HoSc<sub>4</sub>Mg<sub>5</sub> (No. 123) was studied in r²SCAN, where its E<sub>form</sub> equals -0.05 eV atom⁻¹.